Task: estimate the r2SCAN+rVV10 result for the reaction O-H* + MoF6 → O-MoF5* + HF at a full inhibitor layer of ethanol (bound by EtOH + OH* → C2H5O* + H2O; 3.4 per nm²) on amorphous SiO2 with 4.1 OH/nm² (1.45 nm² of surface per supercell) (remark: not checked against measurements; one patch of a glass that a learned potential made; the slab has a lower form).
Answer: TS energy relative to separated reactants 1.03 eV, barrier height measured from the adsorbed state 1.45 eV, reaction energy from the separated reactants to the adsorbed products 0.12 eV and reaction energy including product desorption, relative to the separated reactants 0.53 eV

Task: estimate the HSE06//r2SCAN+rVV10 result for the reaction Cl(g) → Cl(surface) on Cl/GaAs(110) with 11.8 Cl atoms nm⁻² adsorbed on the originally clean surface (periodic surface cell, 1.35 nm² in area) (remark: r2SCAN+rVV10 missed its lab check on metals; a rebuilt layer, which a real surface needn't reach).
Answer: average reaction energy from zero to this coverage -2.73 eV

Q: What does r2SCAN+SOC give for Lu3Cu4Si4 (Immm, no. 71) (relaxed using the r2SCAN functional, a the shortest axis and c the longest)?
A: The ballistic conductance per unit area across the (111) plane is 0.315 ×10¹⁵ S/m².

Task: estimate the optB88-vdW//r2SCAN+rVV10 result for the reaction HfCl4 → HfCl3* + Cl* at a full inhibitor layer of butylphosphonic acid (bound by BuPO3H2 → PC4H10O3* + ½ H2; 5.4 per nm²), less one molecule per cell, on bare Cu(111) (1.48 nm² cell) (remark: not checked against measurements; the inhibitors move aside, over an unknown barrier; the reference layer relaxed to a lower form).
Answer: reaction energy from the separated reactants to the adsorbed products -1.58 eV

Q: What does HSE06 on r2SCAN geometries give for an O atom (bonded to 2 In and 1 Ga; 2.49 Å from the defect) at interstitial H (charge -1; as H on metal; nearest metals Ga at 1.6 Å, In at 2.1 Å, In at 2.7 Å, Zn at 3.3 Å and In at 3.4 Å) in amorphous InGaZnO4 (remark: such values missed their lab check; a learned potential made the glass; usually not the lowest form at this charge)?
A: The NQCC C_Q for ¹⁷O is 5.05 MHz.

Task: estimate the r²SCAN result for interstitial In in monoclinic HfO2 (P21/c) (in the lowest form on its migration path) (remark: a rival form or path lies close; not checked against measurements).
Answer: V_rel (q = +1, E_F = VBM) 16.7 Å3 and relaxation volume in charge state +1 with the Fermi level at the conduction band minimum 17.6 Å3

Q: What does r²SCAN give for wurtzite AlN with substitutional Zn (8.33% of cations) and substitutional O (8.33% of anions) (zero pressure, one Al44Zn4N44O4 SQS) (remark: the same calculation in r2SCAN+rVV10 missed its lab check)?
A: The kt² is 6.1 %.

Task: estimate the PBEsol + Boltzmann transport with a constant relaxation time result for Zr5GaSn3 (P6_3/mcm, no. 193) (cell and coordinates from the r²SCAN meta-GGA) (remark: the same calculation in r2SCAN missed its lab check on Hall coefficients for a constant mean free path; the mean Hall coefficient's sign depends on the scattering that is assumed; may not be converged; so anisotropic that a polycrystal's value can lie far from the mean).
Answer: ordinary R_H at 295 K (H ∥ a, low-field limit, negative if electron-like) -0.239 ×10⁻¹⁰ m³/C, low-field ordinary Hall coefficient R_H at 295 K for B ∥ c 8.00 ×10⁻¹⁰ m³/C and direction-averaged ordinary low-field Hall coefficient R_H at 295 K (negative for electrons) 2.51 ×10⁻¹⁰ m³/C

Task: estimate the r2SCAN-D4//ωB97X-D3(BJ) result for the gas-phase dissociative ionization e⁻ + HfF4(PH3) → HfF3(PH3) + F⁺ + 2 e⁻ (remark: not checked against measurements).
Answer: thermochemical threshold at 0 K 24.43 eV

Q: What does ωB97M-V without VV10//ωB97X-D3(BJ) give for gaseous MoCpF (name: (cyclopentadienyl)fluoromolybdenum)?
A: The total dipole moment is 2.76 D.

Task: estimate the HSE06 result for an Er substitutional on Si in α-Si3N4 (substitutional on Wyckoff letter c (multiplicity 6), nitrogen coordination number 4, mean neighbour distance 1.74 Å) (remark: the host's gap may be too narrow; not checked against measurements; 4f levels left out).
Answer: (+/-) thermodynamic transition level above the valence band edge 1.57 eV and (+/-) thermodynamic transition level below the conduction band edge 4.56 eV

Task: estimate the ωB97M-V//ωB97X-D3(BJ) result for the reaction InCl3(NH3)(g) + e⁻ → InCl2(NH3)(g) + Cl⁻(g) (remark: not checked against measurements).
Answer: thermochemical threshold at 0 K 0.44 eV

Task: estimate the LDA on r2SCAN+rVV10 geometries result for a freestanding ZrO2 membrane with (-111) faces and 2 cation layers, derived from the monoclinic P21/c polymorph (pristine surface) (remark: not checked against measurements).
Answer: surface energy γ (mean of both faces) 1.3 J m-2, relative energy ΔE referenced to monoclinic P21/c bulk 877.4 meV per cation and absolute vacuum-level difference between the two surfaces 0.00 eV

Task: estimate the RPBE result for one Ru atom adsorbed on (2×1)-O/W(110) with 1/2 ML O at 3-fold hollow sites (remark: the same calculation in r2SCAN+rVV10 missed its lab check on metal adatoms; the adatom is metastable, as it's lower once it enters or rearranges the surface).
Answer: adatom adsorption energy E_ads (gas-phase atom as zero, negative if bound) -4.427 eV

Q: What does r2SCAN-D4//ωB97X-D3(BJ) give for gaseous HfCpF2⁻ (singlet, anion of: (cyclopentadienyl)difluorohafnium)?
A: The electronic energy of the triplet state with respect to the singlet state is 0.37 eV.

Task: estimate the r2SCAN + Landauer transport result for Mn at the Σ9 (114)[1-10] symmetric tilt grain boundary in bcc Mo (substituting for Mo, 1.19 solute atoms per nm²) (remark: this method missed its lab check on pure metals' clean boundaries; what a magnetic solute adds depends strongly on the functional; the functionals differ on the solute's moment; may not be converged).
Answer: excess specific resistance relative to the clean boundary 0 fΩ m², specific resistance 0.891 fΩ m², average reflection probability R 52.3 % and specific Landauer conductance (per unit area) 0.5868 ×10¹⁵ S/m²